Computed values

| Crystal | System | Functional | Remark | Result |
|---|---|---|---|---|
| cerium-doped Zn2SnO4 (P4122) with Ce substituting on 3.12% of Zn sites (7.7×10²⁰ cm⁻³) | neutral dopant in a periodic supercell, site coordinated by 4 O, undoped r2SCAN lattice parameters, without SOC | LAK on r²SCAN geometries | the same calculation in HSE06 missed its lab check; the relaxation didn't fully converge | theoretical bandgap shift of the undoped host with the same number of added electrons and a uniform compensating background -0.004 eV; increase in the absorption threshold energy on adding the same number of electrons to the undoped host in jellium 0.940 eV; conductivity effective mass of the undoped host with an equal electron concentration in jellium 0.399 m0; unscreened plasma frequency of the undoped host with the same number of electrons in a jellium background 1.63 eV |
| InAlP2(P-4m2):S_P 3.12%, 6.8×10²⁰ cm⁻³ | neutral dopants arranged periodically in an ordered alloy, fixed undoped r2SCAN cell, without spin-orbit interaction | r2SCAN meta-GGA | the same calculation in HSE06 missed its lab check | theoretical bandgap shift of the undoped host with the same number of added electrons and a uniform compensating background -0.010 eV |
| InAlP2 (P-4m2) with Si on 12.5% of the Al sites (1.4×10²¹ cm⁻³) | ordered alloy, periodic array of neutral dopants, at the undoped r2SCAN lattice, no spin-orbit coupling | r2SCAN meta-GGA | the same calculation in HSE06 missed its lab check | theoretical bandgap shift of the undoped host with the same number of added electrons and a uniform compensating background -0.021 eV |
| Mg-substituted GaP (F-43m, Ga-site dopant fraction 6.25%, dopant concentration 1.5×10²¹ cm⁻³) | neutral dopants on a regular lattice, r2SCAN cell of the dopant-free crystal, SOC off | HSE06 on r²SCAN geometries | this method missed its lab check | theoretical Δ(E_C − E_V) of the pristine host with the same density p of jellium-compensated holes 0.012 eV; optical effective mass of the undoped host with the same number of holes in a jellium background 0.475 m0; unscreened Drude plasma frequency of the pure host with equivalent jellium-compensated hole doping 2.12 eV |